compound	symmetry	case	functional	result
SrCoGa₅	P4/mmm, no. 123	Al on the Ga site (Al_Ga) (12-fold site), site fraction 1/20	r2SCAN+SOC	density of states N(E) averaged over approximately EF ± 0.4 eV 0.402 states/eV per atom
Sr₂Cu₂CoO₂S₂(100) surface	I4/mmm, no. 139	3.8-Å-thick slab	PBEsol+DMFT	largest lasting magnetic moment of any d shell in the paramagnetic regime 1.958 Bohr magnetons; largest instantaneous d-shell moment m_inst 2.023 Bohr magnetons